DFT results

When monoclinic TiNb4Al (P2_1/m) is calculated with DFT-r2SCAN, the Im ε_inter at ħω = 3 eV is 17 and the Im ε_inter at ħω = 5 eV is 12.
We ran DFT-HSE06 on monoclinic MnTaSe4 (C2/m) and found that its calculated band-gap energy is 0.00 eV.
When monoclinic AgBi3Se5 (C2/m) is calculated with r²SCAN+rVV10, the centre of gravity of the occupied Se 4p states with respect to the top of the valence band is -2.80 eV.
When Rb5AgAs2 (P63/mmc) is calculated with r²SCAN+rVV10, the mean atomic volume is 38.1 A^3/atom.
When cubic NiAlP (F-43m) is calculated with DFT-r2SCAN, the ħω_p is 2.71 eV, the rms electron group velocity at EF is 4.81 ×10⁵ m/s and the product of resistivity and mean free path is 37.0 ×10⁻¹⁶ Ω m².
When monoclinic CaRuAl11 (C2/m) is calculated with DFT-r2SCAN, the NN Ru–Al separation is 2.59 Å, the minimum Al–Al interatomic distance is 2.62 Å and the NN Ca–Al separation is 3.23 Å.
When tetragonal RuBiAsO (P4/nmm) is calculated with DFT-r2SCAN, the Vzz(Ru) is 6.63 ×10²¹ V/m², the ηQ(Ru) is 0.00, the Ru NQCC (absolute value) is 73.7 MHz, the highest NQR transition frequency for Ru is 22.1 MHz, the Vzz(Bi) is -9.81 ×10²¹ V/m² and the ηQ(Bi) is 0.00.
We ran DFT-r2SCAN on orthorhombic Li2In (Cmcm) (remark: metallic, and in good metals electrons carry most of the heat) and found that its electronic thermal conductivity from the Wiedemann–Franz law at room temperature is 48 W/mK, its ratio of bulk modulus to shear modulus is 1.33, its longitudinal speed of sound is 4.00 km/s, its sound velocity vT (shear mode) is 2.45 km/s, its average sound velocity is 2.70 km/s, its Debye temperature θD is 304 K and its glass limit of κ_lat is 0.71 W/mK.
When Ba2CuZnCr2F14 (C2/c) is calculated with r²SCAN+U, the Vzz(Ba) is -4.44 ×10²¹ V/m², the ηQ(Ba) is 0.42, the Ba NQCC (absolute value) is 25.3 MHz, the highest NQR transition frequency for Ba is 13.0 MHz, the Vzz(Cu) is -23.4 ×10²¹ V/m² and the ηQ(Cu) is 0.40.
We ran DFT-r2SCAN on NaCl-type SnS and found that its real part of the dielectric function at 633 nm is 20 and its imaginary part of the dielectric function at 633 nm is 24.
We ran DFT-r2SCAN on orthorhombic Ca2Au6In3 (Cmmm) and found that its Im ε_inter at ħω = 0.5 eV is 97, its Im ε_inter at ħω = 0.75 eV is 53, its Im ε_inter at ħω = 1 eV is 39, its Im ε_inter at ħω = 1.25 eV is 30, its Im ε_inter at ħω = 1.5 eV is 25 and its Im ε_inter at ħω = 2 eV is 13.
We ran DFT-HSE06 on orthorhombic KCeNpS4 (Imma) and found that its calculated minimum direct energy gap is 2.11 eV.